{"formula": "Ag4 Nb1", "sg": "No. 12", "xc": "GGA-PBEsol", "volume [Å³/atom]": 16.7}
{"formula": "Cu1 O6 Sn2 Zn3", "sg": "No. 99", "xc": "PBEsol+D3(BJ)", "density of states within about 0.4 eV of the Fermi energy [states/eV per atom]": 0.299}
{"formula": "O9 Pb1 Ta7", "sg": "No. 123", "xc": "LDA", "density of states within about 0.4 eV of the Fermi energy [states/eV per atom]": 0.257}
{"formula": "Ba2CoNbO6", "sg": "Fm-3m", "xc": "r²SCAN", "formation energy per atom [eV/atom]": -2.75}
{"formula": "Pd1 Pt1 Ti10", "sg": "No. 12", "xc": "LDA", "remark": "doubtful: it includes the strain energy of another functional's geometry", "formation energy per atom [eV/atom]": -0.27}
{"formula": "Ag1 Pd2 Sr2", "sg": "No. 71", "xc": "PET-OMAD-S (machine-learned potential)", "formation energy per atom [eV/atom]": -0.50}
{"formula": "GdCu2", "sg": "Imma", "case": "+3% biaxial strain in the (001) plane, other dimensions held", "xc": "GGA-PBEsol", "remark": "doubtful", "strain energy per atom [meV atom⁻¹]": 16.93}
{"formula": "B2 C8 Hg1 N8", "sg": "No. 164", "case": "at 0.5 GPa", "xc": "HSE06+D3", "volume [Å³/atom]": 16.2}